Cd₂CuO₃ [Immm, #71] by PW91 (remark: doubtful: it includes the strain energy of another functional's geometry) → formation energy per atom -0.77 eV atom⁻¹
Ce₃HfO₈ [P4/mmm, #123] by PBEsol → formation energy per atom -3.53 eV atom⁻¹
Ba₃HfO₉Ti₂ [Pmm2, #25] by RPBE (remark: doubtful: it includes the strain energy of another functional's geometry) → formation energy per atom -2.94 eV atom⁻¹
Pb2HfTiO6 [P4/mmm] by r²SCAN → formation energy per atom -2.61 eV atom⁻¹
TaHfW2N4 [Cm] by r²SCAN → formation energy per atom -0.97 eV atom⁻¹
AgCoSn [I4/mmm] by PBE (remark: doubtful: it includes the strain energy of another functional's geometry) → formation energy per atom 0.24 eV atom⁻¹
Al₂BiLaO₆ [R32, #155] by PBEsol → formation energy per atom -2.83 eV atom⁻¹
TaVS5 [P21/m] by r²SCAN → formation energy per atom -0.75 eV atom⁻¹
HZO [P-4m2, #115] by r2SCAN+rVV10 (remark: doubtful: it includes the strain energy of another functional's geometry) → formation energy per atom -3.89 eV atom⁻¹
Al₂As₃Ga₄N₃ [P3m1, #156] by PBEsol → formation energy per atom -0.25 eV atom⁻¹
AlGa₂InSe₄ [P3m1, #156] by vdW-DF-cx → formation energy per atom -0.55 eV atom⁻¹
Ge₃O₈Sn [C2/m, #12] by r²SCAN (remark: doubtful: it includes the strain energy of another functional's geometry) → formation energy per atom -1.85 eV atom⁻¹